Calculated properties

Calculations on MgCu6O4 [P63mc, No. 186] with DFT-PBE (remark: doubtful) yield a DOS within ~0.4 eV of E_F of 0.204 states/eV per atom. Calculations on CSi3 [P-4m2, No. 115] with BLYP (remark: doubtful: it includes the strain energy of another functional's geometry) yield a heat of formation of 0.27 eV/atom. With r²SCAN+D3(BJ), we obtain for ZnSn2MgO4 [P4mm, No. 99] an orientationally averaged effective hole mass (harmonic average) of 0.640 m_e. Calculations on FeLi2Si2O6 [C2/c, No. 15] with PBE+U yield a theoretical band gap on the k-point mesh, which may exceed the true gap (0 if below 0.1 eV) of 3.27 eV. Calculations on SnMnAg2S4 [I-42m, No. 121] with revTPSS yield a total magnetic moment per atom of 0.62 μB/atom. Calculations on pyrochlore Ti2La2O7 (+3% biaxial strain in the (001) plane) with DFT-PBE yield an orientationally averaged effective hole mass (harmonic average) of 0.660 m_e, a strain energy of 20.27 meV/atom and an average of the two in-plane principal stresses (tension taken as positive) of 8.216 GPa. Calculations on β-SbO2 [C2/c, No. 15] with DFT-HSE06 yield a theoretical energy band gap of 3.46 eV. Measurements on SbO2 (phase not stated) find an optical gap of 2.95 eV (UV spectroscopy). Calculations on TiZnLi2H8 [P-1, No. 2] (+3% uniaxial strain along [001], other dimensions held) with DFT-PBEsol yield an orientationally averaged effective hole mass (harmonic average) of 1.165 m_e, a strain energy of 0.218 meV/atom and a uniaxial stress (tension positive) of 0.643 GPa. Calculations on IrRu [P-6m2, No. 187] (-1% biaxial strain in the (10-10) plane) with DFT-PBEsol yield a c-axis lattice parameter of 4.264 Å, a mass per unit volume of 18.05 g cm⁻³, a mean nearest-neighbor separation of 2.639 Å, a shortest center-to-vertex distance in the Ir coordination polyhedron of 2.639 Å, a longest Ir bond length in the first coordination shell of 2.714 Å and an ε_⊥ (normal to the (10-10) plane) of 0.644 %. Calculations on HfPbO2S [P4/mmm, No. 123] (at 15 GPa) with DFT-PBE yield a m_e* of 0.16 m_e. Calculations on HfSi2GeO8 [P-1, No. 2] (at 12 GPa) with LAK yield a theoretical energy band gap of 4.01 eV. With DFT-PBE, we obtain for NbInCs4Br12 [R-3m, No. 166] (+1.6% uniaxial strain along [11-20]) a mean atomic volume of 40.5 A^3/atom.